DFT results

1. Mg<sub>2</sub>LaYNi<sub>4</sub>Ga<sub>4</sub> [C2/m, no. 12]: vdW-DF3-opt2 average DOS within approximately ±0.4 eV of the Fermi level 0.629 states/eV per atom
2. Cr<sub>2</sub>Ni [Fd-3m, no. 227]: r2SCAN (remark: without LO-TO splitting) maximum zone-center phonon frequency (no LO-TO splitting) 324 1/cm
3. Zr<sub>2</sub>NbTaN<sub>4</sub> [Pmm2, no. 25]: PET-OMat-S (machine-learned potential) G<sub>H</sub> 137.7 GPa, VRH-averaged elastic modulus E 352.9 GPa, Poisson's ratio (Voigt–Reuss–Hill average) 0.281, longitudinal acoustic velocity (polycrystalline average) 6.984 km s⁻¹, aggregate shear-wave velocity V<sub>S</sub> 3.851 km s⁻¹, θ<sub>D</sub>^el 566.8 K
4. CsBeAs [P-6m2]: HLE16 average electron effective mass 0.44 m_0